DFT results

Q: What does DFT-r2SCAN give for a (001) slab of Ba-Ca-Sn compound BaCaSn in P4/nmm?
A: The γ_surf is 0.40 J/m^2.

Task: estimate the r²SCAN+rVV10 result for a (111) slab of Hf(SeO3)2 (hafnium(IV) selenite) in Pa-3.
Answer: γ_surf 0.51 J/m^2

Q: What does DFT-r2SCAN give for a (11-1) slab of aluminum ruthenium oxide (AlRuO4) in P21/c?
A: The γ_surf is 1.10 J/m^2.

Q: What does DFT-r2SCAN give for a (0001) slab of zinc molybdenum nitride (ZnMoN2) in P63mc (remark: may be polar)?
A: The γ_surf is 1.80 J/m^2.

Q: What does r²SCAN+rVV10 give for a (100) slab of K2SeCl4 in I4/mmm?
A: The γ_surf is 0.25 J/m^2.

Q: What does DFT-r2SCAN give for a (10-10) slab of lutetium scandium arsenide (LuScAs2) in P63mc?
A: The γ_surf is 1.02 J/m^2.

Q: What does r²SCAN+rVV10 give for a (0001) slab of BiSI (bismuth sulfide iodide) in P-3m1?
A: The γ_surf is 0.12 J/m^2.

Q: What does DFT-r2SCAN give for a (111) slab of platinum aluminum silicide (PtAlSi) in F-43m?
A: The γ_surf is 1.28 J/m^2.

Task: estimate the DFT-r2SCAN result for the (001) surface of Th2TiN3 in Immm.
Answer: γ_surf 1.54 J/m^2

Q: What does DFT-r2SCAN give for the (201) surface of Sc5In7Sn8 in P4/m?
A: The γ_surf is 0.53 J/m^2.

Q: What does DFT-r2SCAN give for a (110) slab of Nd-Ni-In compound Nd2Ni2In in P4/mbm (spin-restricted)?
A: The γ_surf is 1.18 J/m^2.

Task: estimate the DFT-r2SCAN result for a (100) slab of calcium gold antimonide (Ca6Au5Sb) in Immm.
Answer: γ_surf 0.65 J/m^2

Task: estimate the r²SCAN+rVV10 result for a (111) slab of pyrochlore Hg2Ta2O7 (remark: may be polar).
Answer: γ_surf 1.43 J/m^2

Task: estimate the r²SCAN+rVV10 result for a (01-12) slab of scandium zirconium sulfide (Sc4Zr9S24) in P-3m1.
Answer: γ_surf 0.69 J/m^2

Task: estimate the DFT-r2SCAN result for the (10-11) surface of Lu3As5O12 in R3 (remark: perhaps lowered by a distortion).
Answer: γ_surf 0.81 J/m^2

Q: What does DFT-r2SCAN give for the (100) surface of LaAlO3 in I4/mcm?
A: The γ_surf is 1.50 J/m^2.

Q: What does r²SCAN+rVV10 give for a (11-23) slab of B2SO6 in R32?
A: The γ_surf is 0.14 J/m^2.

Task: estimate the DFT-r2SCAN result for a (11-20) slab of zirconium tungsten molybdenum silicide (Zr4W3Mo3Si2) in P-6m2.
Answer: γ_surf 2.52 J/m^2

Q: What does DFT-r2SCAN give for the (102) surface of Fe2PdCu in P4mm?
A: The γ_surf is 1.88 J/m^2.

Q: What does r²SCAN+rVV10 give for a (210) slab of indium aluminum arsenide (In7AlAs8) in C2?
A: The γ_surf is 0.73 J/m^2.

Q: What does DFT-r2SCAN give for the (100) surface of Ti7WN8 in Fm-3m?
A: The γ_surf is 1.44 J/m^2.

Q: What does DFT-r2SCAN give for a (111) slab of Co-Ta-Ga compound Co2TaGa in Fm-3m?
A: The γ_surf is 2.83 J/m^2.

Q: What does DFT-r2SCAN give for a (110) slab of Ta-Pd compound TaPd2 in Cmcm?
A: The γ_surf is 2.19 J/m^2.

Task: estimate the r²SCAN+rVV10 result for a (10-11) slab of barium calcium hydride (Ba2CaH6) in P-3m1.
Answer: γ_surf 0.52 J/m^2